Simulation summary

Compound; Case; Theory; Remark; Shortest bond length Al-N [Å]; Longest bond length Al-N [Å]; Bond length Al-N (to the adsorbate) [Å]
F-covered AlN(0001) (3 F per 4 topmost Al); "surface Al atom (bonded to 3 N, and to N of the adsorbate; 1.8 Å below the adsorbate-free surface's top heavy atom) beside intact adsorbed NH3, adsorbed at an areal density of 1.00/nm²"; r2SCAN+rVV10; "the slab has an unscreened polarization field; a bond of the surface opens"; 1.87; 1.91; 1.95